Q: What does r²SCAN give for ordered Cd$_{0.375}$Zn$_{0.625}$S$_{0.25}$Te$_{0.75}$ in Cm, no. 8?
A: The lattice parameter along the a axis is 29.19 Å, the b-axis length is 4.307 Å and the unit cell dimension c is 7.515 Å.

Task: estimate the BEEF-vdW result for the (100) surface of MnNi$_{3}$ in I4/mmm, no. 139 (5.2 Å slab) (remark: not the ground state; doubtful: it includes the strain energy of another functional's geometry).
Answer: surface energy γ 2.03 J m-2